Calculations on BaDyCuTe<sub>3</sub> in Cmcm, No. 63 with r²SCAN and r²SCAN+rVV10 yield an optical dielectric constant of 8.18, an ε<sub>ionic</sub> of 7.60, a RI of 2.86, an optical anisotropy Δn of 0.192, a sub-bandgap reflectance of 0.232 and a clamped-ion polarisability of 31.0 Å³ per formula unit.
Calculations on W<sub>2</sub>MoTe<sub>4</sub>Se<sub>2</sub> in P3m1, No. 156 with r²SCAN+rVV10 yield a formation enthalpy of -0.29 eV atom⁻¹.
With HSE06 with spin–orbit coupling, we obtain for holes in AgAuF6 in R-3 a Seebeck coefficient at 600 K and a carrier concentration of 1e+18 cm⁻³ of 783 uV/K, a Seebeck coefficient at 600 K and a carrier concentration of 1e+19 cm⁻³ of 584 uV/K, a Seebeck coefficient at 600 K and a carrier concentration of 1e+20 cm⁻³ of 386 uV/K and a Seebeck coefficient at 600 K and a carrier concentration of 1e+21 cm⁻³ of 190 uV/K.
With HSE06 with spin–orbit coupling, we obtain for electrons in Sn3O4 in Pbam a Seebeck coefficient at 900 K and a carrier concentration of 1e+18 cm⁻³ of -722 uV/K, a Seebeck coefficient at 900 K and a carrier concentration of 1e+19 cm⁻³ of -524 uV/K, a Seebeck coefficient at 900 K and a carrier concentration of 1e+20 cm⁻³ of -326 uV/K and a Seebeck coefficient at 900 K and a carrier concentration of 1e+21 cm⁻³ of -132 uV/K.
Calculations on Al<sub>2</sub>BiSb in I-42d, No. 122 with DFT-r2SCAN yield a Frohlich parameter (hole) of 0.10 and a Fröhlich α for electrons of 0.041.
Calculations on Pb<sub>15</sub>TiO<sub>17</sub> in Pmm2, No. 25 (at 300 K) with r²SCAN+rVV10 yield a median mean free path of heat-carrying phonons of 25 nm, a median phonon group velocity (heat-carrying modes) of 1.5 km/s and a κ-weighted median phonon relaxation time of 18 ps.
Calculations on SiCl<sub>3</sub> in C2/m, No. 12 with r²SCAN+rVV10 yield a calculated band-gap energy of 5.34 eV.
With r²SCAN with spin–orbit coupling, we obtain for conduction-band electrons in Ba<sub>8</sub>As<sub>5</sub>F in I-4, No. 82 (remark: The undoped crystal's own electrons and holes change the coefficient by 10 μV/K or more up to 10¹⁸ per cm³ at 900 K, and the second set's often at heavier doping and lower temperature too. Those values hang on the gap, and on giving electrons and holes the same relaxation time. r2SCAN usually makes a gap too narrow. HSE06 gives these bands a gap of 1.40 eV) a Seebeck coefficient at 600 K and a carrier concentration of 1e+18 cm⁻³ of -522 uV/K, a Seebeck coefficient at 600 K and a carrier concentration of 1e+19 cm⁻³ of -327 uV/K, a Seebeck coefficient at 600 K and a carrier concentration of 1e+20 cm⁻³ of -155 uV/K and a Seebeck coefficient at 600 K and a carrier concentration of 1e+21 cm⁻³ of -59 uV/K.